Compound	Symmetry	Theory	Result	experiment
orthorhombic V2C	Pnma	r²SCAN	theoretical electronic band gap 0.00 eV	VC0.5 (alloy, orthorhombic, Pbcn): band gap 0 eV (a metal, no gap)
orthorhombic PtAl4	Cmmm	r²SCAN	E_form -0.50 eV atom⁻¹	-